Simulation summary

TiVGe2 in Pmm2, No. 25 was studied in r2SCAN meta-GGA, where its enthalpy of formation equals -0.29 eV per atom.